Calculated properties

formula & case & theory & remark & C_Q (e²qQ/h) of ¹⁷O [MHz] \\
\hline
low-density non-crystalline InGaZnO4 (mass density 5.53 g/cm³) & O atom (bonded to 1 In and 2 Ga; 2.98 Å from the defect) at interstitial H (charge -1; as H on metal; nearest metals In at 1.7 Å, Zn at 2.7 Å, In at 2.7 Å, Zn at 3.9 Å and Ga at 3.9 Å) & LAK on r2SCAN geometries & such values missed their lab check; a learned potential made the glass; usually not the lowest form at this charge; includes a lasting rearrangement of the glass & 6.13 \\